According to DFT-LDA, SiGeC4N8 [P-43m] (remark: doubtful: it includes the strain energy of another functional's geometry) has an energy of mixing from SiC2N4 and GeC2N4 in the Pn-3m structure of -0.134 meV/atom.